Simulation summary

r2SCAN+U predicts that Mg2Ga2Ti2O9 [Cc] (no spin) has a volume per atom of 10 Å³ per atom.